Formula  Method  Remark  Ge-S internuclear distance to the outgoing ligand in the undissociated reactant [Å]  Total Wiberg-Mayer bond order to the leaving ligand  Q$_{Bader}$(L), L = leaving ligand, reactant geometry [e]  Electronic dissociation energy to frozen fragments [kJ/mol]
gas-phase reaction GeCl4(SMe2) → GeCl4 + Me2S  PBE0-D3(BJ)  a ligand is only loosely held  3.645  0.03  0.02  22